DFT results

C5N4 (R3c), under an applied pressure of 1 GPa
functional: rVV10
remark: without LO-TO splitting
maximum zone-center phonon frequency (no LO-TO splitting): 2290 cm^-1

CsRbAuF6 (Cm), (010)-plane biaxial strain: +2%
functional: r²SCAN
remark: without LO-TO splitting
maximum zone-center phonon frequency (no LO-TO splitting): 574 cm^-1

TiAgB (Cmcm), +1.2% biaxial strain in the (100) plane
functional: MACE-MPA-0 (machine-learned potential)
remark: without LO-TO splitting
maximum zone-center phonon frequency (no LO-TO splitting): 786 cm^-1

SrCa2O3 (P-3m1)
functional: PET-OMat-S+D3(BJ) (machine-learned potential)
remark: without LO-TO splitting
maximum zone-center phonon frequency (no LO-TO splitting): 494 cm^-1

ordered SnS0.25Se0.25Te0.5 (R3m), (11-20)-plane biaxial strain: +1.2%
functional: GGA-PBEsol
remark: without LO-TO splitting
maximum zone-center phonon frequency (no LO-TO splitting): 186 cm^-1

SrNiCuGa (R3m)
functional: HSE
remark: without LO-TO splitting
maximum zone-center phonon frequency (no LO-TO splitting): 226 cm^-1

TaMnIrAl (F-43m), ε = +1.5% along [111], all other strain components zero
functional: r²SCAN
remark: without LO-TO splitting
maximum zone-center phonon frequency (no LO-TO splitting): 315 cm^-1

ordered Hf0.5Ti0.5V2 (F-43m)
functional: PET-OMat-S (machine-learned potential)
remark: without LO-TO splitting
maximum zone-center phonon frequency (no LO-TO splitting): 283 cm^-1

AcSCl (F-43m), (111)-plane biaxial strain: -0.5%
functional: PET-OMat-S (machine-learned potential)
remark: without LO-TO splitting
maximum zone-center phonon frequency (no LO-TO splitting): 212 cm^-1

TiRu2CN2 (Cm)
functional: GGA-PBEsol
remark: without LO-TO splitting
maximum zone-center phonon frequency (no LO-TO splitting): 632 cm^-1

MnCo2Sn3 (Cmmm)
functional: PET-OMat-S (machine-learned potential)
remark: without LO-TO splitting
maximum zone-center phonon frequency (no LO-TO splitting): 250 cm^-1

In6N3PAs2 (P31m)
functional: GGA-PBEsol
remark: without LO-TO splitting
maximum zone-center phonon frequency (no LO-TO splitting): 490 cm^-1